{"compound": "ScPd₆Cu", "space_group": "Fm3̄m, #225", "method": "r²SCAN", "B_0 [GPa]": 165}
{"compound": "Ba₆VO₈", "space_group": "Fm3̄m, #225", "method": "r²SCAN", "B_0 [GPa]": 82}
{"compound": "SrZrSi₂O₇", "space_group": "P2₁/c, #14", "method": "r2SCAN+rVV10", "B_0 [GPa]": 111}
{"compound": "Li₂BaMnV₂O₈", "space_group": "P3̄, #147", "method": "r2SCAN+U", "B_0 [GPa]": 84}
{"compound": "Gd₃YO₆", "space_group": "Ia3̄, #206", "method": "r2SCAN+rVV10", "B_0 [GPa]": 146}
{"compound": "Ti₂TaO₆", "space_group": "P4₂/mnm, #136", "method": "r²SCAN", "B_0 [GPa]": 231}
{"compound": "LuNiP", "space_group": "P63/mmc", "method": "r²SCAN", "B_0 [GPa]": 140}
{"compound": "LaIrIn4", "space_group": "Pmma", "method": "r²SCAN", "B_0 [GPa]": 84}
{"compound": "CsTi₄S₈", "space_group": "R3̄m, #166", "method": "r²SCAN", "B_0 [GPa]": 27}
{"compound": "Ca₃Co₁₆MnO₃₂", "space_group": "P1, #1", "method": "r2SCAN+U", "B_0 [GPa]": 107}
{"compound": "Zr₃SiC₂", "space_group": "P6₃/mmc, #194", "method": "r²SCAN", "B_0 [GPa]": 176}
{"compound": "Zr₃GeC", "space_group": "Cmcm, #63", "method": "r²SCAN", "B_0 [GPa]": 153}